The recoil ejection of Hf from the surface of Br-modified a-HfO2 (O → 2 Br, 0.8 per nm²), initially bare (kick along the outward normal to the Hf atom, which has 5 Hf-O and 1 Hf-Br bonds to the surface and lies 1.65 Å below the highest atom, 1.19 nm² cell at 0 K, one trajectory after a recoil of 19.2 eV, the departing fragment being the kicked atoms with any ligands that hung on them, less any that have broken away) was studied in r2SCAN molecular dynamics (remark: a learned potential made the glass), where its maximum decelerating force on the outgoing fragment equals 9.00 eV/Å and its rise of the leaving fragment at the point of greatest force pulling it back equals 3.03 Å.
IrF6* → IrF5* + F* on Ir(111) precovered with 15.5 Zn/nm² (1.03 nm² of surface per periodic cell) was studied in harmonic transition-state theory on r2SCAN+rVV10//rev-vdW-DF2 (remark: the same calculation in rev-vdW-DF2 missed its lab check on clean surfaces' barriers; may be too fast, as any rise to the separated fragments isn't counted), where its base-10 logarithm of the forward reaction rate constant in s⁻¹ at 200 °C equals 10.9, its base-10 logarithm of the forward reaction rate constant in s⁻¹ at 300 °C equals 11.3, its base-10 logarithm of the forward reaction rate constant in s⁻¹ at 400 °C equals 11.5 and its log10 of the reaction probability per gas-surface collision at 300 °C equals 0.0.
Within DD-PBE0 on HSE06 geometries, a Se-on-N substitution in wurtzite AlN (charge 0, spin 1/2, about Cs symmetry, nucleus: Al with 4 N at 1.86 to 1.90 Å, 4.96 Å from the atom with the most spin, mean of 2 alike) is found to have a Voronoi spin population of the atom of 0.011 electrons.
Ga on Al's site next to Zn on Al's site in alpha-Al2O3 (R-3c) (charge 0, spin 1/2, about C1 symmetry, nucleus: O with 3 Al at 1.84 to 1.92 Å and 1 Zn at 2.16 Å, 2.66 Å from the atom with the most spin) was studied in DFT-HSE06 (remark: HSE06, which gave the structure, may spread the hole too far), where its PAW-sphere p spin population of the atom equals 0.033 electrons.
Within r2SCAN+rVV10, tetragonal (P42/nmc) ZrO2 with Eu on 6.25% of the cation sites and compensating vacancies on 1.56% of the O sites (stress-free, one quasi-random Zr30Eu2O63 cell) (remark: this method missed its lab check) is found to have an orientationally averaged static dielectric constant, clamped cell of 41.8, a smallest principal component of the clamped static dielectric tensor of 21.3, an intermediate principal static κ at fixed strain of 51.6 and a highest principal static relative permittivity at constant strain of 52.6.
Within r2SCAN with semicore states, an O atom (bonded to 4 In at 2.17 to 2.24 Å) in amorphous In-Ga-O with In:Ga = 2:1 (defect-free quenched configuration #3) (remark: such values missed their lab check; a learned potential made the glass) is found to have a ¹⁷O quadrupolar coupling constant C_Q of -2.95 MHz.
the reaction Ni(EtCp)2* → Ni(cyclo[C(CHCH3)CHCHCHCH])(EtCp)* + H* on Ni/Si-terminated NiSi(111) precovered with 3.9 I per nm² (1.54 nm² cell) was studied in RPBE//rev-vdW-DF2 (remark: the layer rearranges into a higher form than its reference, and a lower one may exist; the reactant is unbound in this method, so this means little), where its forward activation barrier from the adsorbed reactant equals 0.88 eV.
Within DD-PBE0, O vacancy in amorphous In–W–O with a cation ratio In:W of 14:1 (site mean) (remark: a learned potential made the glass; not checked against measurements; only 9 of 24 sites gave a value; in r2SCAN it would probably ionise first at most sites; a larger cell would probably lower r2SCAN's barrier at most sites) is found to have a lowest single-hop migration barrier of the vacancy in charge state 0 of 1.74 eV.
An O atom (neighbours Zn at 1.91 Å (which has 4 O), Zn at 1.91 Å (4 O), Zn at 1.96 Å (4 O), Zn at 2.30 Å (5 O); 2.58 Å from the defect) at an O vacancy (charge +2; the missing O was bonded to 1 In and 2 Zn; nearest metals Zn at 2.2 Å, Zn at 2.3 Å, In at 2.4 Å, Zn at 3.1 Å and In at 3.1 Å) in amorphous In-Ga-Zn oxide (In:Ga:Zn = 2:1:3) (1 eV broadening, energy scale calibrated to ZnO's measured peak) was studied in r2SCAN with a full core hole (remark: not checked against measurements; a learned potential made the glass), where its oxygen K-edge photoabsorption cross section at peak 1 of 3 equals 0.80 Mb, its O K-edge absorption cross section at the 2nd of 3 peaks equals 0.64 Mb and its O K-edge XAS peak height (absolute cross section, 3rd of 3 peaks) equals 0.68 Mb.
Within rev-vdW-DF2//r2SCAN+rVV10, the reaction Se (adatom) + Si (top layer) → Se (top layer) + Si (adatom) (an adatom's exchange into the top layer) on clean (2×1)-reconstructed Si0.75Ge0.25(001) under −1.0% epitaxial strain, matched to Si (cell cross-section 2.36 nm² parallel to the surface) (remark: not checked against measurements; a bare dimer is flat rather than buckled in some state; one random arrangement of the alloy) is found to have a reaction energy (negative = exothermic) of 0.25 eV.
Within optB88-vdW//rev-vdW-DF2, the reaction Me-amd* → CH3CNCH3* + CH3N* on Al/Cu-terminated θ-CuAl2(101) (Me-amd: N,N'-dimethylacetamidinate) (remark: the same calculation in rev-vdW-DF2 missed its lab check) is found to have a forward activation barrier from the adsorbed reactant of 1.05 eV.
A Zn atom (bonded to 4 O; 3.34 Å from the defect) at interstitial H (charge +1; as a hydroxyl; nearest metals Ga at 2.4 Å, Zn at 2.5 Å, Ga at 2.5 Å, Ga at 2.6 Å and Zn at 3.3 Å) in amorphous Ga-Zn oxide (Ga:Zn = 2:1) was studied in HSE06 on r2SCAN geometries (remark: such values missed their lab check; a learned potential made the glass; the sign means little, as η is near 1), where its QCC C_Q for Zn-67 equals -19.8 MHz.
One He atom in amorphous phase of SnO2 (at one cell's bottleneck, in a ring of 4 Sn and 4 O atoms, centred 1.56 Å from the nearest atom of the undisturbed glass, closest contacts He to O 1.96 Å and He to O 2.04 Å) was studied in transition-state theory on r2SCAN+rVV10 (remark: not checked against measurements; a learned potential made the glass; uncertain by an order of magnitude or more; a real film may be far more permeable), where its decadic logarithm of the gas permeability coefficient in mol·m⁻¹·s⁻¹·Pa⁻¹ for that cell at infinite dilution and 25 °C equals -44.3, its decadic logarithm of the gas permeability coefficient in mol·m⁻¹·s⁻¹·Pa⁻¹ for that cell at infinite dilution and 200 °C equals -32.9 and its decadic logarithm of the gas permeability coefficient in mol·m⁻¹·s⁻¹·Pa⁻¹ for that cell at infinite dilution and 400 °C equals -27.1.
Within RPBE on r2SCAN geometries, Be on W's site in WC (P-6m2) (remark: not checked against measurements; may not be converged with the cell's size) is found to have a solution energy of Be relative to bulk Be and bulk W of 4.36 eV.
a ferroelectric Pca2_1 Hf0.5Zr0.5O2(001) film sandwiched between Mo(110) electrodes under short-circuit conditions (8 cation planes, ordered alloy, coherently strained bcc Mo, abrupt single-domain, P (vs cubic fluorite) from bottom to top, O_i between cation planes 2 and 3 from the bottom, 1 per 79 Å², neutral cell) was studied in r2SCAN+rVV10 (remark: not checked against measurements), where its dNN(O–Zr) for the added O, after relaxation equals 2.13 Å, its distance from the added O to the nearest O (after relaxation) equals 1.48 Å and its dNN(O–Hf) for the added O, after relaxation equals 2.11 Å.
Within DFT-r2SCAN, an ordered alloy with Bi substituting for 1 of 16 Cu atoms in Cu (Fm-3m) (neutral Im-3m Cu15Bi cell, [110] uniaxial tensile loading, all other stresses relaxed to zero) is found to have a tensile Cauchy stress σ at a strain of 8.1% of 3.44 GPa, a tensile Cauchy stress σ at a strain of 8.8% of 3.26 GPa and a tensile Cauchy stress σ at a strain of 10% of 2.55 GPa.